formula  space group  method  result
Y$_{8}$CN$_{3}$S$_{4}$  R$\bar{3}$m, No. 166  DFT-r2SCAN  nearest neighbours (Y–C) 2.48 Å; nearest neighbours (Y–N) 2.48 Å; nearest neighbours (Y–S) 2.77 Å
LuNiH$_{4}$  Cmcm, No. 63  DFT-r2SCAN  nearest neighbours (Ni–H) 1.58 Å; nearest neighbours (Lu–H) 2.20 Å
Pd8Al2Se  P4/mmm  DFT-r2SCAN  nearest neighbours (Pd–Se) 2.56 Å; nearest neighbours (Pd–Al) 2.71 Å; nearest neighbours (Pd–Pd) 2.72 Å
CuMnOSe  P4/nmm  DFT-r2SCAN  nearest neighbours (Cu–O) 1.92 Å; nearest neighbours (Mn–Se) 2.61 Å
Y2FeCuC  P4/mmm  DFT-r2SCAN  nearest neighbours (Fe–C) 1.85 Å; nearest neighbours (Y–C) 2.47 Å; nearest neighbours (Y–Cu) 3.08 Å
Li$_{3}$Mg$_{2}$ReO$_{6}$  C2/m, No. 12  DFT-r2SCAN  nearest neighbours (Re–O) 1.95 Å; nearest neighbours (Mg–O) 2.07 Å; nearest neighbours (Li–O) 2.12 Å
Y3MgAgAu2In2  Amm2  DFT-r2SCAN  nearest neighbours (Mg–Ag) 2.74 Å; nearest neighbours (Ag–In) 2.82 Å; nearest neighbours (Mg–Au) 2.88 Å; nearest neighbours (Y–Au) 3.03 Å
C$_{10}$H$_{6}$N$_{2}$O$_{4}$Se$_{2}$  P2$_{1}$/c, No. 14  r²SCAN+rVV10  nearest neighbours (C–H) 1.09 Å; nearest neighbours (C–O) 1.21 Å; nearest neighbours (C–C) 1.34 Å; nearest neighbours (C–N) 1.38 Å; nearest neighbours (C–Se) 1.88 Å
Ni2HfAl  P63/mmc  DFT-r2SCAN  nearest neighbours (Ni–Al) 2.43 Å; nearest neighbours (Ni–Hf) 2.67 Å
VO$_{2}$  P$\bar{1}$, No. 2  r²SCAN+U  nearest neighbours (V–O) 1.66 Å
RbPdInF$_{6}$  C2, No. 5  DFT-r2SCAN  nearest neighbours (Pd–F) 1.98 Å; nearest neighbours (In–F) 2.00 Å; nearest neighbours (Rb–F) 2.80 Å
C$_{15}$H$_{13}$Cl$_{2}$N$_{5}$Zn  C2/c, No. 15  r²SCAN+rVV10  nearest neighbours (N–H) 1.02 Å; nearest neighbours (C–H) 1.08 Å; nearest neighbours (C–N) 1.34 Å; nearest neighbours (Zn–N) 2.08 Å; nearest neighbours (H–Cl) 2.21 Å
CaYCuAg  F$\bar{4}$3m, No. 216  DFT-r2SCAN  nearest neighbours (Ca–Ag) 3.09 Å; nearest neighbours (Ca–Cu) 3.09 Å; nearest neighbours (Y–Cu) 3.09 Å
Ba$_{2}$CuAu$_{6}$Si  R$\bar{3}$m, No. 166  DFT-r2SCAN  nearest neighbours (Au–Si) 2.45 Å; nearest neighbours (Cu–Au) 2.55 Å; nearest neighbours (Ba–Au) 3.52 Å
Sc$_{2}$Cu$_{4}$Be$_{3}$  Fmmm, No. 69  DFT-r2SCAN  nearest neighbours (Be–Be) 2.30 Å; nearest neighbours (Cu–Be) 2.37 Å; nearest neighbours (Sc–Cu) 2.70 Å
K2SrCdF6  P21/c  DFT-r2SCAN  nearest neighbours (Cd–F) 2.23 Å; nearest neighbours (Sr–F) 2.39 Å; nearest neighbours (K–F) 2.64 Å
Li$_{2}$PdP$_{2}$O$_{7}$  Imma, No. 74  DFT-r2SCAN  nearest neighbours (P–O) 1.50 Å; nearest neighbours (Li–O) 1.94 Å; nearest neighbours (Pd–O) 2.03 Å
In3SnSe4  I4/mmm  r²SCAN+rVV10  nearest neighbours (In–Se) 2.92 Å; nearest neighbours (Sn–Se) 2.93 Å
CaV$_{2}$Al$_{4}$  I4/mmm, No. 139  DFT-r2SCAN  nearest neighbours (V–V) 2.65 Å; nearest neighbours (Al–Al) 2.70 Å; nearest neighbours (Ca–Al) 2.90 Å
V$_{6}$Mo$_{5}$Ru  Immm, No. 71  DFT-r2SCAN  nearest neighbours (V–Mo) 2.62 Å; nearest neighbours (V–Ru) 2.63 Å
C$_{6}$H$_{4}$Ag$_{2}$N$_{8}$  Pna2$_{1}$, No. 33  r²SCAN+rVV10  nearest neighbours (C–H) 1.08 Å; nearest neighbours (N–N) 1.17 Å; nearest neighbours (C–N) 1.34 Å; nearest neighbours (C–C) 1.38 Å; nearest neighbours (Ag–N) 2.19 Å
Ra$_{3}$Ta$_{2}$O$_{8}$  R$\bar{3}$m, No. 166  DFT-r2SCAN  nearest neighbours (Ta–O) 1.84 Å; nearest neighbours (Ra–O) 2.67 Å
Pu2AsI2  P-3m1  r²SCAN+rVV10  nearest neighbours (Pu–As) 2.93 Å; nearest neighbours (Pu–I) 3.19 Å
NaOsO$_{2}$F$_{2}$  P2$_{1}$/c, No. 14  DFT-r2SCAN  nearest neighbours (Os–O) 1.87 Å; nearest neighbours (Os–F) 1.99 Å; nearest neighbours (Na–F) 2.19 Å
Ca2CeCl8  C2/m  r²SCAN+rVV10  nearest neighbours (Ce–Cl) 2.57 Å; nearest neighbours (Ca–Cl) 2.66 Å
Ca$_{2}$PuTe$_{3}$  Immm, No. 71  r²SCAN+rVV10  nearest neighbours (Ca–Te) 3.16 Å; nearest neighbours (Pu–Te) 3.18 Å
Zr$_{5}$Ge$_{3}$O  P6$_{3}$/mcm, No. 193  DFT-r2SCAN  nearest neighbours (Zr–O) 2.39 Å; nearest neighbours (Zr–Ge) 2.79 Å; nearest neighbours (Zr–Zr) 2.81 Å
Ba$_{6}$RhPd$_{3}$  P2$_{1}$/c, No. 14  DFT-r2SCAN  nearest neighbours (Ba–Rh) 2.99 Å; nearest neighbours (Ba–Pd) 3.11 Å
Ti6Rh5Cu  Immm  DFT-r2SCAN  nearest neighbours (Ti–Rh) 2.64 Å; nearest neighbours (Ti–Cu) 2.67 Å
TaNi$_{6}$Al  P6$_{3}$/mmc, No. 194  DFT-r2SCAN  nearest neighbours (Ni–Ni) 2.43 Å; nearest neighbours (Ni–Al) 2.52 Å; nearest neighbours (Ta–Ni) 2.54 Å
Rb$_{2}$PdCl$_{4}$  P4/mmm, No. 123  r²SCAN+rVV10  nearest neighbours (Pd–Cl) 2.32 Å; nearest neighbours (Rb–Cl) 3.32 Å
NiPtZn2  Pmmn  DFT-r2SCAN  nearest neighbours (Pt–Zn) 2.57 Å; nearest neighbours (Ni–Zn) 2.58 Å